At the rev-vdW-DF2 level, dissociation of adsorbed cyclo[C(CHO)CHCHCHCH] into cyclo[C(CO)CHCHCHCH]* and H* on Ir(100) (remark: not checked against measurements) shows a ΔE_rxn (species adsorbed separately) of -0.18 eV.